Computed values

When Tb₂CuInC (#123) is calculated with SevenNet-0 (machine-learned potential), the average volume per atom is 20.4 Å³ per atom.
We ran SOGGA on Ti2ZnN (P63/mmc) and found that its average volume per atom is 12.7 Å³ per atom.
When MoWN2 (P-6m2) (3 + 3 superlattice) is calculated with r2SCAN, the average volume per atom is 10.2 Å³ per atom.
When AuSF (C2/m) is calculated with LDA, the average volume per atom is 16.5 Å³ per atom.
We ran r2SCAN+D3(BJ) on InHS (#2) and found that its average volume per atom is 22.2 Å³ per atom.
We ran HSE06 on TiGeO4 (P21) (4 + 4 superlattice) and found that its average volume per atom is 18.8 Å³ per atom.
When TaCoNiAl (#156) (3/3 SL) is calculated with PET-OMat-S (machine-learned potential), the average volume per atom is 13.2 Å³ per atom.
When VRuCoPt (#47) is calculated with r2SCAN, the average volume per atom is 12.9 Å³ per atom.